Simulation summary

Crystal, Space group, Theory, Remark, "Energy of mixing ΔE_mix (reference states: LiAsSe₂ and LiPSe₂, both in space group C2/m) [meV/atom]"
Li4As3PSe8, Cm, revPBE, doubtful: it includes the strain energy of another functional's geometry, 1.187
Li2AsPSe4, Cm, revPBE, doubtful: it includes the strain energy of another functional's geometry, -0.249